formula	space group	system	method	remark	result
ScMo5	C2/m	+1.5% biaxial strain in the (001) plane, other dimensions held	r2SCAN	-	DOS near E$_F$ (about ±0.2 eV) 0.670 states/eV per atom; E(ε) − E(0) 10.95 meV atom⁻¹; avg. in-plane stress (+ = tension) 6.910 GPa
In$_2$S$_2$Te	Immm, #71	on the lattice of Lu2S2Te	PBEsol+D3(BJ)	-	DOS near E$_F$ (about ±0.2 eV) 0.261 states/eV per atom
Ag$_2$PS$_4$	I$\bar{4}$2m, #121	-	r2SCAN	-	DOS near E$_F$ (about ±0.2 eV) 0.484 states/eV per atom
Sc$_3$Te$_2$Se	P$\bar{3}$m1, #164	-	LDA (VWN)	-	DOS near E$_F$ (about ±0.2 eV) 0.771 states/eV per atom
Rb2PdAuF6	Fm-3m	-	LDA	doubtful: a missing or small moment may come from starting with too little spin, or none	DOS near E$_F$ (about ±0.2 eV) 0.289 states/eV per atom
RhPdCu6	P4/mmm	on the lattice of RhNiCu6	PBEsol	doubtful	DOS near E$_F$ (about ±0.2 eV) 0.663 states/eV per atom
L21 Cu$_2$ZnAl	Fm$\bar{3}$m, #225	-	OFR2	-	DOS near E$_F$ (about ±0.2 eV) 0.175 states/eV per atom; mean carrier speed at the Fermi energy 13.91 10⁵ m/s
WMoSiGe$_3$	Cm, #8	+0.5% uniaxial strain along [100]	HSE06	-	DOS near E$_F$ (about ±0.2 eV) 0.077 states/eV per atom; E(ε) − E(0) 0.475 meV atom⁻¹; applied uniaxial stress (σ > 0 for tension) 2.106 GPa
ZnSn	Pm$\bar{3}$m, #221	-	r2SCAN+SOC	-	DOS near E$_F$ (about ±0.2 eV) 0.436 states/eV per atom; mean carrier speed at the Fermi energy 13.92 10⁵ m/s
TiAgAl2	P4/mmm	-	r2SCAN	-	DOS near E$_F$ (about ±0.2 eV) 0.495 states/eV per atom; mean carrier speed at the Fermi energy 4.225 10⁵ m/s; G$_{VRH}$ 55.10 GPa; Young's modulus (Voigt–Reuss–Hill average) 142.8 GPa; C$_{11}$ 206.9 GPa; C$_{12}$ 49.15 GPa
AuAl	Pm$\bar{3}$m, #221	-	HSE06	-	DOS near E$_F$ (about ±0.2 eV) 0.309 states/eV per atom; mean carrier speed at the Fermi energy 11.25 10⁵ m/s
Ba$_2$Zn$_2$SiPb	P$\bar{6}$m2, #187	+2.25% shear strain between [1-100] and [11-20]	HSE06	-	DOS near E$_F$ (about ±0.2 eV) 0.236 states/eV per atom; E(ε) − E(0) 1.537 meV atom⁻¹; shear stress σ$_s$ 0.668 GPa
VHfCN	P4/nmm	-	BEEF-vdW	-	DOS near E$_F$ (about ±0.2 eV) 0.452 states/eV per atom
NaCl-type chromium monocarbide	-	+0.8% biaxial strain in the (110) plane	LDA	-	DOS near E$_F$ (about ±0.2 eV) 1.050 states/eV per atom; mean carrier speed at the Fermi energy 3.175 10⁵ m/s; largest single-site spin moment (m$_{max}$) 0.000 μB
In$_2$BNP$_2$	Cm, #8	-	rev-vdW-DF2	-	DOS near E$_F$ (about ±0.2 eV) 0.050 states/eV per atom
Hf$_3$SSe$_2$Te$_3$	P3m1, #156	-	MS-B86bl	-	DOS near E$_F$ (about ±0.2 eV) 0.184 states/eV per atom
CaCu3B	P4mm	on the lattice of CaPd3B	HSE06	-	DOS near E$_F$ (about ±0.2 eV) 0.262 states/eV per atom
Li2PtSb	F-43m	-	r2SCAN-L	-	DOS near E$_F$ (about ±0.2 eV) 0.314 states/eV per atom; mean carrier speed at the Fermi energy 7.979 10⁵ m/s
SrCuO$_2$	Cmcm, #63	+2.4% shear strain between [010] and [001]	r2SCAN	-	DOS near E$_F$ (about ±0.2 eV) 0.168 states/eV per atom; E(ε) − E(0) 2.012 meV atom⁻¹; shear stress σ$_s$ 1.883 GPa
Zn3SnSeTe3	P4/mmm	-	OFR2	-	DOS near E$_F$ (about ±0.2 eV) 0.219 states/eV per atom
InAl$_3$N$_3$Sb	Pm, #6	-	TASK	-	DOS near E$_F$ (about ±0.2 eV) 0.159 states/eV per atom
ZnSnBi$_2$	R3m, #160	-	r2SCAN+SOC	-	DOS near E$_F$ (about ±0.2 eV) 0.160 states/eV per atom; mean carrier speed at the Fermi energy 5.112 10⁵ m/s
LaY$_2$Cu	P4mm, #99	-	r2SCAN+SOC	-	DOS near E$_F$ (about ±0.2 eV) 1.462 states/eV per atom
MgYInCu	F$\bar{4}$3m, #216	-	HSE06	-	DOS near E$_F$ (about ±0.2 eV) 0.298 states/eV per atom; mean carrier speed at the Fermi energy 8.626 10⁵ m/s